Simulation summary

rMS-RPBEl run on Ta4Al4Mg8SeN15 (P1) finished: maximum local spin moment = 0.464 μB
PBEsol run on Zn2Au2Pd (R-3m), neutral Au antisite on the Zn site, 35-atom simulation cell, with respect to the elemental phases finished: defect formation energy = 0.8 eV
MS-PBEl run on ordered Ba0.75Ca0.25RuO3 (Amm2) finished: DOS within ~0.4 eV of EF = 0.337 states/eV per atom, near-EF spin polarization = -48.14 %, maximum local spin moment = 1.349 μB
HSE06 run on NiNbGe (100) (Pnma), slab thickness = 12.5 Å finished: calculated electronic band gap = 0.0 eV
HSE06 run on ordered Cd0.5Hg0.5Se (I-42d), neutral missing Cd atom, 32 atoms/cell finished: calculated max. energy gap near EF = 0.815 eV, calculated gap between the highest occupied and lowest unoccupied levels = 0.000 eV
PBEsol run on AgMgBa (Pnma) finished: bulk modulus B0 = 29 GPa
r²SCAN run on SnMgP (100) (P4/nmm), slab thickness = 8.8 Å (remark: doubtful) finished: DOS within ~0.2 eV of EF = 0.294 states/eV per atom
PBEsol run on NiCo2V (0001) (R-3m), slab thickness = 6.0 Å (remark: doubtful) finished: γ_surf = 3.2 J/m²